r²SCAN predicts that ZrYO$_{3}$ [C2, monoclinic] has a bulk modulus B$_{0}$ of 168 GPa.
r²SCAN gives La8CoNi2 [C2/m] a bulk modulus B$_{0}$ of 26 GPa.
r²SCAN predicts that GaNbS2 [P-6m2] has a bulk modulus B$_{0}$ of 52 GPa.
r²SCAN gives RuIrZn [I4mm] a bulk modulus B$_{0}$ of 231 GPa.
r²SCAN gives Al$_{2}$MoTi$_{5}$ [I4/mmm, tetragonal] a bulk modulus B$_{0}$ of 129 GPa.
r²SCAN gives SnIn$_{2}$Pd$_{2}$RhLa$_{3}$ [Amm2, orthorhombic] a bulk modulus B$_{0}$ of 85 GPa.
r²SCAN predicts that LaBS$_{3}$ [P2$_{1}$/m, monoclinic] has a bulk modulus B$_{0}$ of 45 GPa.
r²SCAN predicts that Cu$_{3}$GeO$_{10}$P$_{2}$ [P2$_{1}$/m, monoclinic] has a bulk modulus B$_{0}$ of 96 GPa.
r²SCAN predicts that MgInSn6 [P4/mmm] has a bulk modulus B$_{0}$ of 50 GPa.
r²SCAN gives RhV$_{5}$Ge$_{2}$ [P$\bar{4}$m2, tetragonal] a bulk modulus B$_{0}$ of 210 GPa.
r2SCAN+rVV10 predicts that silver(II) triflate (AgC$_{2}$S$_{2}$O$_{6}$F$_{6}$) [P$\bar{1}$, triclinic] has a bulk modulus B$_{0}$ of 17 GPa.
r2SCAN+rVV10 predicts that Sb$_{2}$O$_{5}$C [Cm, monoclinic] has a bulk modulus B$_{0}$ of 33 GPa.
r2SCAN+U gives Na4CoTeO6 [P2/c] a bulk modulus B$_{0}$ of 80 GPa.
r²SCAN predicts that In$_{3}$Ni$_{2}$Ba$_{2}$ [C2/m, monoclinic] has a bulk modulus B$_{0}$ of 49 GPa.
r²SCAN gives Al$_{6}$Cu$_{3}$Fe [P3m1, trigonal] a bulk modulus B$_{0}$ of 116 GPa.
r2SCAN+rVV10 gives BiAlSe2 [R-3m] a bulk modulus B$_{0}$ of 66 GPa.